1. IrPtCuBe (#129): r2SCAN meta-GGA line resistivity at 8 nm linewidth and 300 K (square cross-section, r2SCAN) 16.6 uOhm cm
2. CaMgZn2Si2 (P-6m2): r2SCAN meta-GGA line resistivity at 8 nm linewidth and 300 K (square cross-section, r2SCAN) 53.6 uOhm cm
3. La3TlN (Pm-3m): r2SCAN meta-GGA line resistivity at 8 nm linewidth and 300 K (square cross-section, r2SCAN) 58.8 uOhm cm
4. Sc2O (I41/amd): r2SCAN meta-GGA line resistivity at 8 nm linewidth and 300 K (square cross-section, r2SCAN) 56.2 uOhm cm
5. LiNi4Sn4Ge (P3m1): r2SCAN meta-GGA line resistivity at 8 nm linewidth and 300 K (square cross-section, r2SCAN) 14.5 uOhm cm
6. Li3Al2 (#166): r2SCAN meta-GGA line resistivity at 8 nm linewidth and 300 K (square cross-section, r2SCAN) 28.3 uOhm cm
7. KCu2BeS3 (#25): r2SCAN meta-GGA line resistivity at 8 nm linewidth and 300 K (square cross-section, r2SCAN) 68.8 uOhm cm
8. Li3PdPt2 (#164): r2SCAN meta-GGA line resistivity at 8 nm linewidth and 300 K (square cross-section, r2SCAN) 8.0 uOhm cm